First-principles data

With PBEsol on rescaled r2SCAN geometries, we obtain for brittle cleavage along a (111) sheet of Pb solutes occupying Cu lattice sites in Cu in Fm3̄m, no. 225 (Γ_Pb = 4.52 nm⁻² (1 per 4 primitive 2D cells), cell charge q = 0, cleaved between atomic planes spaced by 2.06 Å) (remark: the same calculation in r2SCAN missed its lab check) a segregation energy per Pb atom from the bulk to the relaxed fracture surface (negative for an embrittler) of -2.46 eV and a relative shift of the relaxed separation work from the pure-crystal value of -54.6 %.